Calculated properties

Task: estimate the r2SCAN result for the scandium magnesium oxide Sc3MgO (space group Cm, #8) (remark: metallic, and in good metals electrons carry most of the heat).
Answer: bulk over shear modulus 1.71, longitudinal sound speed 6.65 km/s, transverse sound speed 3.81 km/s, mean sound speed 4.23 km/s, Debye temperature 467 K and minimum lattice thermal conductivity 1.1 W/(m K)

Task: estimate the r2SCAN result for Y2Pt4CuSi3 (space group P-4m2) (remark: metallic, and in good metals electrons carry most of the heat).
Answer: bulk over shear modulus 7.27, longitudinal sound speed 4.24 km/s, transverse sound speed 1.45 km/s, mean sound speed 1.64 km/s, Debye temperature 190 K and minimum lattice thermal conductivity 0.60 W/(m K)

Q: What does r2SCAN+U give for ZnMnC2O6 (space group R-3, #148)?
A: The bulk over shear modulus is 2.35, the longitudinal sound speed is 6.89 km/s, the transverse sound speed is 3.59 km/s, the mean sound speed is 4.02 km/s, the Debye temperature is 558 K and the minimum lattice thermal conductivity is 1.7 W/(m K).

Q: What does r2SCAN give for IrPdPt (space group P3m1) (remark: metallic, and in good metals electrons carry most of the heat)?
A: The bulk over shear modulus is 2.68, the longitudinal sound speed is 4.71 km/s, the transverse sound speed is 2.35 km/s, the mean sound speed is 2.64 km/s, the Debye temperature is 320 K and the minimum lattice thermal conductivity is 0.87 W/(m K).

Q: What does r2SCAN+rVV10 give for the sodium cerium copper telluride Na2CeCu2Te4 (space group C2/m, #12) (remark: metallic, and in good metals electrons carry most of the heat)?
A: The bulk over shear modulus is 2.89, the longitudinal sound speed is 2.78 km/s, the transverse sound speed is 1.35 km/s, the mean sound speed is 1.52 km/s, the Debye temperature is 150 K and the minimum lattice thermal conductivity is 0.34 W/(m K).

Q: What does r2SCAN give for Sr2Ga7Ge (space group P-4m2) (remark: metallic, and in good metals electrons carry most of the heat)?
A: The bulk over shear modulus is 2.19, the longitudinal sound speed is 4.03 km/s, the transverse sound speed is 2.15 km/s, the mean sound speed is 2.40 km/s, the Debye temperature is 258 K and the minimum lattice thermal conductivity is 0.61 W/(m K).

Task: estimate the r2SCAN result for HfSi2 (space group Fddd) (remark: metallic, and in good metals electrons carry most of the heat).
Answer: bulk over shear modulus 1.27, longitudinal sound speed 5.97 km/s, transverse sound speed 3.69 km/s, mean sound speed 4.07 km/s, Debye temperature 482 K and minimum lattice thermal conductivity 1.2 W/(m K)

Q: What does r2SCAN give for NbVIr2 (space group P4/mmm) (remark: metallic, and in good metals electrons carry most of the heat)?
A: The bulk over shear modulus is 2.11, the longitudinal sound speed is 5.56 km/s, the transverse sound speed is 3.00 km/s, the mean sound speed is 3.35 km/s, the Debye temperature is 406 K and the minimum lattice thermal conductivity is 1.1 W/(m K).